harmonic transition-state theory on RPBE//rev-vdW-DF2 run on the reaction CH3CO* → CH3C* + O* on Rh(100) finished: log₁₀ of the forward rate constant k_f (s⁻¹) at 200 °C = 3.2, log₁₀ of the forward rate constant k_f (s⁻¹) at 300 °C = 4.9, log₁₀ of the forward rate constant k_f (s⁻¹) at 400 °C = 6.1, 300 °C reverse rate constant per site at unit coverages, log10(k/s⁻¹) = 3.5
ωB97M-V/SMD//B3LYP-D4 with 12 explicit outer waters run on [Hf(H3SiO4)(OH)2(H2O)3]⁺(aq), octahedral, singlet, ligand bound by 1 O, protonated at O ×3; ligand, in any protonation state: silicate finished: net IAO charge on the outer-sphere waters = 0.48 e
rev-vdW-DF2 run on Al(iPr-amd)(C2H5)2 adsorbed on Al/Cu-terminated η2-CuAl(001) (axes b < c < a), iPr-amd: N,N'-diisopropylacetamidinate (remark: some starts fell apart, so it may be short-lived) finished: minimum bond length from adsorbed-species carbon to surface aluminum = 2.08 Å, minimum bond length from adsorbed-species nitrogen to surface aluminum = 2.03 Å, d_max(Al-C) within the adsorbate = 2.51 Å, longest intra-adsorbate C-C bond length = 1.54 Å, d_max(Al-N) within the adsorbate = 2.02 Å, d_max(C-N) within the adsorbate = 1.58 Å
r²SCAN-D4//ωB97X-D3(BJ) run on reaction of WO(OH)2F2 with H2O to form WO(OH)3F and HF in the gas phase (remark: the same calculation in ωB97M-V missed its lab check on activation energies; the saddle lies below the separated products) finished: enthalpy of activation at 298 K (singlet pathway, from separated reactants) = -10.3 kJ mol⁻¹
HISS run on interstitial H near the interface of pseudomorphic In0.5Ga0.5As on InP(001), 3.4 Å into the InP from interface 1, bonded to 1 P at charge +1, bonded to 1 In at charge -1, Fermi level at the VBM of In0.5Ga0.5As, against H2 molecules (remark: one site in one model; not checked against measurements) finished: ΔE_f, charge state 0 = 1.79 eV
DD-r²SCAN run on monoclinic HfO2 [P21/c], Mg replacing Hf neighboring W replacing Hf, in its lowest form at each charge (remark: the supercell may bias an open shell's anisotropy; not checked against measurements) finished: lowest principal value of the defect elastic dipole, q = -1, Fermi energy at the valence-band maximum (expansion positive) = -10.4 eV, P_2 (principal elastic dipole components ordered P_1 ≤ P_2 ≤ P_3, positive = expansive), q = -1, E_F = E_VBM = -4.8 eV, largest principal elastic dipole component, q = -1, Fermi level referenced to and set at the VBM (positive sign for lattice dilation) = -2.8 eV
rev-vdW-DF2 on r²SCAN+rVV10 geometries run on glassy Na2Si2O5, one N2 molecule (remark: not checked against measurements; a learned potential made the glass; in some cells a lower path may be missing, or what the saddle joins is unconfirmed, or the barrier is only a lower bound for its path, or one of the path's saddles is unconfirmed, so the barrier may be too low) finished: overall permeation barrier along the optimal minimum-energy path (MEP) through the glass, referenced to the isolated gas species (5-cell median) = 1.53 eV, migration barrier from the lowest-energy site to the highest saddle point on the most favorable path through the glass, median across 5 simulation cells = 1.51 eV
DFT-HSE06 run on silicon vacancy close to the Si(111)/Si3N4 interface, 4.6 Å into the Si from interface 1, at a site bonded to 4 Si (remark: one site in one model) finished: total spin moment in charge state +1 = 1 μ_B, shortest Si-Si distance across the vacancy in charge state +1 = 2.85 Å, Hirshfeld spin on the main spin-bearing atom, Si, q = +1 = 0.43 μ_B
r²SCAN+rVV10 run on α-Al2O3(1-102) following HF adsorption on the bare surface to θ = 1.6 nm⁻², 1.22 nm² cell (remark: from a provisional projection) finished: ⟨ICOHP⟩ of H–O bonds, added H bound to 1 O = -9.10 eV, mean H-O bond order (ICOBI) for added H bonded to 1 O = 0.73
DD-r²SCAN run on hexagonal La2O3, Sc replacing La, net spin 0 μB at charge 0 and 1 μB at charge -1 finished: configuration-coordinate difference ΔQ between the q = 0 and q = -1 equilibrium geometries = 2.76 amu^½ Å, largest single-atom relaxation between charge states 0 and -1 = 0.12 Å
harmonic transition-state theory on optB88-vdW//rev-vdW-DF2 run on reaction Ru(cymene)(tmm)* → Ru(cymene)* + tmm* on Ru(0001) precovered with 7.5 NH per nm², 1.59 nm² cell, cymene: p-cymene, tmm: trimethylenemethane (remark: the same calculation in rev-vdW-DF2 missed its lab check on clean surfaces' barriers; the layer has a lower arrangement that the search missed; the layer rearranges into a lower form than its reference; only an estimate, as no saddle converged; may be too fast, as any rise to the separated fragments isn't counted) finished: log₁₀ of the forward rate constant k_f (s⁻¹) at 200 °C = -15.2, log₁₀ of the forward rate constant k_f (s⁻¹) at 300 °C = -10.6, log₁₀ of the forward rate constant k_f (s⁻¹) at 400 °C = -7.4, common logarithm of the reaction probability per surface collision from the gas phase at 300 °C, layer blocking not included = -18.7
ωB97M-V//r²SCAN+rVV10 run on BaF2 (111), ligand transfer F* + AlCl(CH3)2 → CH3* + AlFCl(CH3), which hands CH3 to a top Ba atom (originally bonded to 7 F), 1.48 nm² cell (remark: not checked against measurements) finished: binding energy of the reactant on the surface before reaction (negative if bound) = -2.12 eV, reaction energy at infinite separation of both reactants and products = 1.15 eV, energy of reaction from the isolated reactants to the adsorbed products, without desorption = -1.20 eV, energy to desorb the gaseous product = 2.35 eV
HSE06 ΔSCF run on a-HfO2/a-In3GaZn2O8 stack, O atom (bonded to 2 Zn at 1.99 to 2.04 Å, 1 Hf at 2.12 Å and 1 In at 2.22 Å; 2.8 Å from the defect's centre; 1.1 Å into the amorphous In3GaZn2O8 from the interface) at an O vacancy with added NH (charge 0; 0.1 Å into the amorphous In3GaZn2O8 from the interface) in a stack (remark: atoms' shifts narrowly missed their lab check; one small model of the interface; a lower structure may be missing) finished: O 1s binding energy shift with respect to the same atom without the defect = -0.02 eV
harmonic transition-state theory on RPBE//rev-vdW-DF2 run on SiCl3–H bond-breaking step SiHCl3* → SiCl3* + H* on Si-terminated NiSi2(111) with 1.7 PF3 nm⁻² preadsorbed, 1.15 nm² cell (remark: may be too fast, as any rise to the separated fragments isn't counted; the reactant is unbound in this method, so this means little) finished: log₁₀ of the forward rate constant k_f (s⁻¹) at 200 °C = 6.6, log₁₀ of the forward rate constant k_f (s⁻¹) at 300 °C = 7.6, log₁₀ of the forward rate constant k_f (s⁻¹) at 400 °C = 8.3
ωB97X-D3(BJ) run on reaction of Rh(CH3O)2Cl with CH3OH to form Rh(CH3O)3 and HCl in the gas phase finished: internuclear separation of the reacting Rh–Cl bond in the first reactant = 2.22 Å, MBO of the reacting Rh–Cl bond in reactant 1 = 0.95, atomic charge of Rh in the first reactant from Hirshfeld population analysis = 0.52 e, bond distance d(H–O) (reactant 2, reacting bond) = 0.96 Å, Mayer bond order of the reacting H-O bond in the second reactant = 0.98
DFT-r2SCAN run on amorphous InZnO_x (In/Zn = 1/5), In atom (bonded to 5 O; to 6 O without the defect; 2.49 Å from the defect) at an O vacancy (charge +2; the missing O was bonded to 2 In and 2 Zn; nearest metals In at 2.4 Å, In at 2.5 Å, Zn at 2.6 Å, Zn at 2.6 Å and Zn at 3.4 Å) (remark: not checked against measurements; a learned potential made the glass; without the cell's charged background, about 0.2 eV higher per unit of positive charge; with the core hole its sign may differ) finished: initial-state In 1s binding energy relative to the average for indium in the defect-free film = 0.34 eV, initial-state In 1s core-level shift (CLS) from the same atom's binding energy in the pristine structure = 0.12 eV